{"compound": "glassy InGaZnO4", "system": "O atom (bonded to 1 In, 1 Ga and 1 Zn; 2.89 Å from the defect) at an O vacancy (charge +2; the missing O was bonded to 2 In and 2 Zn; nearest metals Zn at 2.2 Å, In at 2.3 Å, In at 2.4 Å, Zn at 2.5 Å and Zn at 3.4 Å)", "method": "r²SCAN", "remark": "not checked against measurements; a learned potential made the glass; without the cell's charged background, about 0.2 eV higher per unit of positive charge; with the core hole its sign may differ", "O 1s BE shift (initial state only) vs. mean O BE of the defect-free film [eV]": -0.32, "initial-state O 1s core-level binding energy shift relative to the same atom in the defect-free structure [eV]": 0.41}